Computed values

[r²SCAN] RuSi4P4 (P1): average ħω_LO = 43 meV
[r2SCAN+rVV10 and r2SCAN] orthorhombic InAsSe (#62): average ħω_LO = 22 meV
[r2SCAN+rVV10 and r2SCAN] hexagonal WS2 (#187): average ħω_LO = 45 meV
[r²SCAN] rhombohedral CsIO3 (#160): average ħω_LO = 29 meV
[r²SCAN] cubic MgNbRuIn (#216): average ħω_LO = 29 meV
[r2SCAN+rVV10 and r2SCAN] rhombohedral TlBiSe2 (#166): average ħω_LO = 18 meV
[r²SCAN] CaZr(BO3)2 (R-3): average ħω_LO = 74 meV
[r²SCAN] rhombohedral Cu3NbSeS3 (#160): average ħω_LO = 46 meV
[r²SCAN] monoclinic Cu3P11 (#8): average ħω_LO = 29 meV
[r2SCAN+rVV10 and r2SCAN] tetragonal Ag2BeSiTe4 (#82): average ħω_LO = 27 meV
[r²SCAN] NaNbS6 (Cc): average ħω_LO = 20 meV
[r2SCAN+rVV10 and r2SCAN] ScAlSe3 (Ama2): average ħω_LO = 38 meV
[r²SCAN] GeSe (R3m): average ħω_LO = 23 meV
[r2SCAN+rVV10 and r2SCAN] monoclinic As2Se2S (#12): average ħω_LO = 20 meV
[r²SCAN] orthorhombic Ti3W2O12 (#60): average ħω_LO = 89 meV
[r2SCAN+rVV10 and r2SCAN] orthorhombic Ga2Te2S (#44): average ħω_LO = 26 meV
[r2SCAN+rVV10 and r2SCAN] Ba2SmInSe5 (Cmc21): average ħω_LO = 21 meV
[r²SCAN] Ca2CdP2 (Cmc21): average ħω_LO = 36 meV